First-principles data

| Compound | Space group | Case | Method | Remark | Result | expt. |
|---|---|---|---|---|---|---|
| Cr3Ti3C2N4 | P3m1 | - | MACE-MPA-0 (machine-learned potential) | - | elastic constant C44 140.3 GPa; Poisson's ratio (Hill average) 0.268 | - |
| Hf2N2O | C2/c | - | LAK | doubtful: it includes the strain energy of another functional's geometry | energy of formation -2.5 eV per atom | - |
| ZrTiN2 | R-3m | (11-20) surface, 6.3 Å film | GGA-PBE | doubtful | density of states within about 0.2 eV of the Fermi level 0.543 states/eV per atom | - |
| zinc-blende InAs | F-43m | - | PBE+D3 | doubtful | longitudinal speed of sound in a polycrystal 3.905 km/s; transverse speed of sound in a polycrystal 2.090 km/s; elastic Debye temperature 225.1 K | longitudinal speed of sound = 4.28 km/s, transverse speed of sound = 2.35 km/s, Debye temperature = 248 K (cubic, 300 K) |
| Pt2Mo-type Ni2Mo | - | (001) surface, 15.2 Å slab | GGA-PBE | - | work function 5.1 eV | - |
| rhombohedral BiI3 | R-3 | sheet, 1 layer | MACE-MPA-0+D3(BJ) (machine-learned potential) | - | cleavage energy 0.2 J/m² | - |
| mercury aluminum sulfide HgAl2S4 | I4_1/amd | substitutional Tl on the Hg site (TlHg), 1 out of 4 | MS2 | - | theoretical gap between filled and empty levels 0.000 eV | - |
| CsK3SeS5 | Cm | - | PET-OMAD-S+D3(BJ) (machine-learned potential) | - | volume 26 Å³ per atom | - |
| magnesium metasilicate | C2/m | substitutional F on the O site (FO) (site 2 of 3), 1 out of 18 | DFT-LDA | - | lattice constant a 12.36 Å; lattice constant b 2.949 Å; lattice constant c 5.524 Å; mean distance from the doped site to its nearest neighbour 1.877 Å; change in volume per atom 1.798 % | - |
| magnesium monoxide | - | - | GGA-PBEsol | - | theoretical widest gap near the Fermi level 4.634 eV; theoretical gap between filled and empty levels 4.634 eV | band gap = 7.67 eV (ground-state structure, not zinc-blende; at Γ) |
| molybdenum cobalt silicide MoCoSi | F-43m | substitutional Al on the Si site (AlSi), 25% Al-doped | WC | - | net spin moment of the cell 0.000 μB; largest spin moment on one atom 0.000 μB | - |
| tantalum niobium carbide TaNbC | P2/m | substitutional P on the C site (PC) (next to 4 Nb and 2 Ta), 1 out of 8 | GGA-PBEsol | - | lattice constant a 4.958 Å; lattice constant b 3.138 Å; lattice constant c 5.444 Å; mean distance from the doped site to its 6 nearest neighbours 2.339 Å; change in volume per atom 2.934 % | - |
| TaMoN2 | P-3m1 | (10-10) surface, 7.5 Å film | GGA-PBEsol | - | surface energy 2.4 J/m² | - |
| indium aluminum nitride InAl5N6 | P3m1 | substitutional O on the N site (ON) (site 4 of 6), 1 out of 24 | r²SCAN | - | lattice constant a 3.168 Å; lattice constant c 15.54 Å; mean distance from the doped site to its 4 nearest neighbours 1.979 Å; change in volume per atom 0.496 % | - |
| ScIn2Ga3Al6P12 | P1 | - | DFT-LDA | - | volume 21 Å³ per atom | - |
| scandium gallium nitride Sc2GaN3 | Cmc2_1 | substitutional Cd on the Sc site (CdSc), 1 out of 12 | r²SCAN | - | substitution energy 6.0 eV | - |
| ordered AlTa0.5Nb0.5O4 | Cm | neutral O monovacancy (VO) (site 4 of 8), 36-atom supercell, referenced to the pure elements | SevenNet-0 (machine-learned potential) | - | defect formation energy 5.7 eV | - |
| Mg2TeS | P-4m2 | neutral Te vacancy, 32-atom cell, from the pure elements | GGA-PBE | - | defect formation energy 3.2 eV | - |
| lanthanum aluminium oxide | Imma | neutral La monovacancy (VLa), 40-atom supercell, referenced to the pure elements | SevenNet-0 (machine-learned potential) | - | defect formation energy 11.6 eV | - |
| reidite (zirconium(IV) silicate) | - | substitutional In on the Zr site (InZr), 12.5% In-doped | GGA-PBE | doubtful: the moment doesn't fit the electron count, so bands are partly filled on this k-mesh | net spin moment of the cell 0.555 μB; largest spin moment on one atom 0.031 μB | - |
| ordered W0.5Mo0.5Al5 | P312 | neutral W-on-Al antisite (WAl) (site 5 of 5), 36-atom supercell, referenced to the pure elements | GGA-PBE | - | defect formation energy 1.3 eV | - |
| manganese selenophosphate | R-3 | 2D form, 1-layer | rev-vdW-DF2 | not the ground state | net moment 0.9 μB per atom | - |
| yttrium scandium nitride YSc2N3 | Cmcm | (001) surface, 7.0 Å slab | r²SCAN | - | electron affinity 2.6 eV | - |
| ordered In0.5Al0.5N | R3m | substitutional C on the N site (CN) (next to 1 Al and 3 In), 1 out of 14 | GGA-PBEsol | doubtful: the moment doesn't fit the electron count, so bands are partly filled on this k-mesh | net spin moment of the cell 0.798 μB; largest spin moment on one atom 0.171 μB | - |